Computed values

* tetragonal BaNbCuAs2 (I-4m2): r2SCAN-L (remark: doubtful: it includes the strain energy of another functional's geometry) energy of formation -0.69 eV per atom